Simulation summary

1. FeSi-type RuSi (P213, cubic), germanium at the silicon position (Ge_Si): DD-RSH-CAM (remark: this method missed its lab check) only stable charge state 0.00 e
2. interstitial H in amorphous In-Zn oxide (In:Zn = 1:1), charge -1, as a hydroxyl whose O is bonded to In at 2.08 Å, In at 2.29 Å, In at 2.44 Å, with the next O 2.4 Å from H: r2SCAN (remark: a learned potential made the glass; this method's wavenumbers just missed their lab check) harmonic O–H stretch wavenumber 3677 cm⁻¹, d_O-H 0.971 Å, Q_B(H) 0.61 e
3. oxidative addition Mo(CO)5(g) + Si2H6(g) → Mo(SiH3)2(CO)5(g): ωB97M-V//ωB97X-D3(BJ) (ωB97X-V for some structures) Eckart tunnelling correction κ for the highest-energy TS at 100 °C 1, Eckart tunnelling correction κ for the highest-energy TS at 200 °C 1, Eckart tunnelling correction κ for the highest-energy TS at 300 °C 1, Eckart tunnelling correction κ for the highest-energy TS at 400 °C 1
4. P21/c HfO2 co-doped with 6.25% Gd and 3.12% Ce on the cation sublattice, charge-compensated by vacancies on 1.56% of O sites, relaxed lattice parameters and positions (zero stress), one Hf29Gd2CeO63 SQS, no configurational averaging: HSE06 (remark: not checked against measurements; 4f levels left out) theoretical electronic band gap (counting any defect levels) 3.74 eV